DFT results

| Formula | Symmetry | System | Functional | Result |
|---|---|---|---|---|
| VNi₂Zn (110) surface | P4/mmm | 5.4 Å film | DFT (LDA) | work function φ 4.80 eV |
| Lu₅Sn₃ | P6₃/mcm | titanium on the lutetium site (8-fold site), 5% Ti | DFT-r2SCAN | DOS within ~0.4 eV of EF 0.473 states/eV per atom; spin polarization P close to the Fermi level 9.20 %; net spin magnetic moment per cell 2.905 Bohr magnetons; maximum atom-resolved spin moment 1.265 Bohr magnetons |
| Cu₂TeBr₆ | R-3 | - | rVV10 | arithmetic mean of the Voigt and Reuss shear moduli 8.04 GPa; Hill-averaged Young's modulus 21.30 GPa; elastic constant C11 41.17 GPa; elastic constant C12 18.68 GPa; elastic constant C13 11.30 GPa |
| ordered Mg₀.₅Cd₀.₅Se | P-4m2 | arsenic on the selenium site, 1 in 16 | DFT-HSE06 | computed widest band gap in the vicinity of the Fermi level 1.016 eV; computed E_LUMO − E_HOMO 0.944 eV; net spin magnetic moment per cell 1 Bohr magnetons; maximum atom-resolved spin moment 0.385 Bohr magnetons |